Simulation summary

crystal, symmetry, system, method, electron band mass [m0]
ZnI2, R-3m, on the lattice of NiI2, rev-vdW-DF2, 0.31